Computed values

argutite (germanium dioxide), Br_O, chemical potentials referenced to the elemental phases; r²SCAN with HSE06 band edges (remark: not converged with the cell's size; not checked against measurements); formation energy (EF = Eg/2): 6.66 eV; q minimizing the formation energy E_f(q) at EF = Eg/2 above the VBM: 1 e